{"compound": "Al1 In1 N3 Sc1", "space_group": "P3m1", "system": "O replacing N (next to 3 In and 3 Sc), 16.7% O doping", "method": "r²SCAN", "remark": "doubtful: the moment doesn't fit the electron count, so bands are partly filled on this k-mesh", "net spin magnetization integrated over the cell [μB]": 0.760, "highest spin magnetic moment among all atomic sites [μB]": 0.213}
{"compound": "Al1 Ga4 In1 N6", "space_group": "P3m1", "system": "neutral Ga-site vacancy (site 1 of 4), cell size N_atoms = 36", "method": "DFT-LDA", "net spin magnetization integrated over the cell [μB]": 2.924, "highest spin magnetic moment among all atomic sites [μB]": 0.684}
{"compound": "S4 Si1 Sn1", "space_group": "P-4m2", "system": "As replacing S (next to 2 Si), sublattice concentration 1/16", "method": "DFT-LDA", "remark": "doubtful", "net spin magnetization integrated over the cell [μB]": 0.333, "highest spin magnetic moment among all atomic sites [μB]": 0.090}
{"compound": "MgHfTa2O8", "space_group": "P2", "system": "neutral H interstitial, 24-atom cell", "method": "GGA-PBEsol", "remark": "doubtful", "net spin magnetization integrated over the cell [μB]": 0.000, "highest spin magnetic moment among all atomic sites [μB]": 0.000}
{"compound": "Cl1 Fe1 P1", "space_group": "Pmn2₁", "system": "S replacing Cl, 25% S doping", "method": "RPBE", "net spin magnetization integrated over the cell [μB]": 1, "highest spin magnetic moment among all atomic sites [μB]": 0.587}
{"compound": "Ge1 O4 Si1", "space_group": "Cc", "system": "neutral Ge-site vacancy (site 1 of 2), cell size N_atoms = 24", "method": "GGA-PBE", "net spin magnetization integrated over the cell [μB]": 4}
{"compound": "H3 I1 Sr2", "space_group": "P-3m1", "system": "Te replacing I, sublattice concentration 1/4", "method": "RPBE", "remark": "doubtful", "net spin magnetization integrated over the cell [μB]": 0.333, "highest spin magnetic moment among all atomic sites [μB]": 0.015}
{"compound": "Ge3 N8 Si3", "space_group": "C2", "system": "neutral N-site vacancy (site 4 of 4), cell size N_atoms = 28", "method": "LAK", "net spin magnetization integrated over the cell [μB]": 1, "highest spin magnetic moment among all atomic sites [μB]": 0.249}
{"compound": "TiO₂ (titania)", "space_group": "P3₁21", "system": "neutral Ti-site vacancy, cell size N_atoms = 27", "method": "GGA-PBE", "net spin magnetization integrated over the cell [μB]": 2, "highest spin magnetic moment among all atomic sites [μB]": 0.295}
{"compound": "Br1 I1 Rb2", "space_group": "P4/mmm", "system": "neutral H interstitial defect, cell size N_atoms = 32", "method": "GGA-PBEsol", "net spin magnetization integrated over the cell [μB]": 1, "highest spin magnetic moment among all atomic sites [μB]": 0.297}
{"compound": "Ga4NP3", "space_group": "P-4m2", "system": "neutral P interstitial, 32-atom cell", "method": "r²SCAN+D4", "net spin magnetization integrated over the cell [μB]": 1, "highest spin magnetic moment among all atomic sites [μB]": 0.100}
{"compound": "SiO₂ (silicon dioxide)", "space_group": "C2", "system": "Sb replacing Si (site 3 of 3), sublattice concentration 1/8", "method": "r²SCAN", "net spin magnetization integrated over the cell [μB]": 1, "highest spin magnetic moment among all atomic sites [μB]": 0.199}
{"compound": "Al5GaN6", "space_group": "P31m", "system": "Cd substituting for Al (site 2 of 2), 6.67% Cd", "method": "RPBE", "remark": "doubtful", "net spin magnetization integrated over the cell [μB]": 0.990}
{"compound": "Ga4 S1 Se2 Te1", "space_group": "P3m1", "system": "neutral Ga on the S site, cell size N_atoms = 32", "method": "DFT-LDA", "remark": "doubtful: the moment doesn't fit the electron count, so bands are partly filled on this k-mesh", "net spin magnetization integrated over the cell [μB]": 0.807, "highest spin magnetic moment among all atomic sites [μB]": 0.223}
{"compound": "TiPtSi", "space_group": "F-43m", "system": "Ir substituting for Pt, 1 in 8", "method": "HSE", "remark": "doubtful", "net spin magnetization integrated over the cell [μB]": 0.249, "highest spin magnetic moment among all atomic sites [μB]": 0.042}
{"compound": "Ge1 Si5", "space_group": "P3m1", "system": "neutral Si-site vacancy (site 7 of 10), cell size N_atoms = 36", "method": "GGA-PBE", "remark": "doubtful", "net spin magnetization integrated over the cell [μB]": 0.222, "highest spin magnetic moment among all atomic sites [μB]": 0.036}
{"compound": "cubic Hf3N4", "space_group": "I-43d", "system": "neutral N interstitial, 28-atom cell", "method": "r²SCAN+rVV10", "net spin magnetization integrated over the cell [μB]": 1, "highest spin magnetic moment among all atomic sites [μB]": 0.244}
{"compound": "S8 Sn2 Ti1 Zr1", "space_group": "P3m1", "system": "In replacing Sn (site 2 of 2), sublattice concentration 1/6", "method": "PBE+D3(BJ)", "remark": "doubtful: the moment doesn't fit the electron count, so bands are partly filled on this k-mesh", "net spin magnetization integrated over the cell [μB]": 0.711, "highest spin magnetic moment among all atomic sites [μB]": 0.069}
{"compound": "Al5 H1 O8", "space_group": "P6₃mc", "system": "Sn replacing Al (site 2 of 3), sublattice concentration 1/10", "method": "AM05", "remark": "doubtful", "net spin magnetization integrated over the cell [μB]": 0.125, "highest spin magnetic moment among all atomic sites [μB]": 0.047}
{"compound": "rhodochrosite (MnCO3)", "space_group": "R-3c", "system": "Ga substituting for Mn, 1 in 8", "method": "GGA-PBEsol", "net spin magnetization integrated over the cell [μB]": 4, "highest spin magnetic moment among all atomic sites [μB]": 4.455}
{"compound": "Nb1 S6 Sn1 V1", "space_group": "Cm", "system": "neutral S-site vacancy (next to 2 Nb and 1 Sn), cell size N_atoms = 27", "method": "HSE03", "net spin magnetization integrated over the cell [μB]": 5.948, "highest spin magnetic moment among all atomic sites [μB]": 1.536}
{"compound": "Mo1 S2 Te2 W1", "space_group": "P3m1", "system": "Cl replacing S (site 4 of 4), 8.33% Cl doping", "method": "PBE+D3(BJ)", "remark": "doubtful", "net spin magnetization integrated over the cell [μB]": 0.476, "highest spin magnetic moment among all atomic sites [μB]": 0.071}
{"compound": "layered Li₂MnO₃", "system": "neutral Li-site vacancy (site 2 of 3), cell size N_atoms = 36", "method": "GGA-PBEsol", "remark": "doubtful", "net spin magnetization integrated over the cell [μB]": 0.001, "highest spin magnetic moment among all atomic sites [μB]": 2.259}
{"compound": "Nb1 O5 Ta1", "space_group": "Pm", "system": "neutral Ta self-interstitial, cell size N_atoms = 28", "method": "GGA-PBE", "remark": "doubtful: the moment doesn't fit the electron count, so bands are partly filled on this k-mesh", "net spin magnetization integrated over the cell [μB]": 0.851, "highest spin magnetic moment among all atomic sites [μB]": 0.425}
{"compound": "InAlAsSb", "space_group": "P3m1", "system": "Pb substituting for In, 1 in 9", "method": "GGA-PBE", "remark": "doubtful", "net spin magnetization integrated over the cell [μB]": 0.242, "highest spin magnetic moment among all atomic sites [μB]": 0.039}
{"compound": "Cl6 Cs1 K5", "space_group": "C2/m", "system": "Te replacing Cl (next to 6 K), 8.33% Te doping", "method": "GGA-PBE", "remark": "doubtful", "net spin magnetization integrated over the cell [μB]": 1, "highest spin magnetic moment among all atomic sites [μB]": 0.350}
{"compound": "Hg1 Na2 O2", "space_group": "I4/mmm", "system": "neutral Na on the Hg site, cell size N_atoms = 25", "method": "GGA-PBE", "net spin magnetization integrated over the cell [μB]": 1, "highest spin magnetic moment among all atomic sites [μB]": 0.310}
{"compound": "Al6 Ga1 P7", "space_group": "Cm", "system": "neutral P-site vacancy (site 3 of 7), cell size N_atoms = 42", "method": "GGA-PBE", "remark": "doubtful: the moment doesn't fit the electron count, so bands are partly filled on this k-mesh", "net spin magnetization integrated over the cell [μB]": 0.868, "highest spin magnetic moment among all atomic sites [μB]": 0.193}
{"compound": "Al1 Ga1 O3", "space_group": "R3c", "system": "neutral Al-site vacancy, cell size N_atoms = 40", "method": "GGA-PBEsol", "net spin magnetization integrated over the cell [μB]": 3, "highest spin magnetic moment among all atomic sites [μB]": 0.340}
{"compound": "3C-SiC", "space_group": "F-43m", "system": "P substituting for Si, 1 in 27", "method": "HSE03", "remark": "doubtful", "net spin magnetization integrated over the cell [μB]": 0.250, "highest spin magnetic moment among all atomic sites [μB]": 0.006}
{"compound": "Cs3 Cu1 O1", "space_group": "P6₃/mmc", "system": "N replacing O, sublattice concentration 1/6", "method": "GGA-PBEsol", "remark": "doubtful", "net spin magnetization integrated over the cell [μB]": 1, "highest spin magnetic moment among all atomic sites [μB]": 0.904}
{"compound": "Mo1 S8 W3", "space_group": "Imm2", "system": "Sb replacing Mo, sublattice concentration 1/4", "method": "r²SCAN+rVV10", "remark": "doubtful: the moment doesn't fit the electron count, so bands are partly filled on this k-mesh", "net spin magnetization integrated over the cell [μB]": 0.779, "highest spin magnetic moment among all atomic sites [μB]": 0.096}